First-principles data

[r²SCAN+rVV10] triclinic C16H17ClO4 [No. 2]: cell volume per atom = 9.5 A^3/atom
[r²SCAN+rVV10] orthorhombic CsCeHgS3 [No. 63]: cell volume per atom = 29.8 A^3/atom
[r²SCAN+rVV10] Rb4DyHo3Se8 [R-3m]: cell volume per atom = 29.8 A^3/atom
[r2SCAN meta-GGA] orthorhombic RhPt2 [No. 63]: cell volume per atom = 14.9 A^3/atom